crystal, space group, system, functional, theoretical band gap Eg [eV]
monoclinic Zr2S3, C2/m, -, r²SCAN, 0.00
monoclinic TlGaCl6, C2, -, r²SCAN+D3(BJ), 2.76
LiHf2Cl6, P-31m, at 0.5 GPa, HSE06, 0.00
trigonal In2AlN2As, P3m1, under biaxial strain of +2% in the (0001) plane, PBEsol, 0.00
orthorhombic TaW3Cu2, Cmmm, -, r²SCAN+rVV10, 0.00
orthorhombic MnNiSeS, Pmm2, -, HSE06, 0.00
monoclinic Ba4PtOI2, P2/m, -, HSE06, 0.00
stannite-type CuMn2InSe4, -, [110] axis strained uniaxially by +0.5%, LC-ωPBE, 6.44
orthorhombic Ti5Al3, Cmmm, -, LDA, 0.00
tetragonal Pt4NiCu3, P4/mmm, [100] axis strained uniaxially by -1.5%, HSE06, 0.00
triclinic Si20H46N2O2Zn2, P-1, -, HSE06+D3, 4.25
tetragonal FeCuAl, P4/nmm, all spins aligned parallel, HSE06, 0.00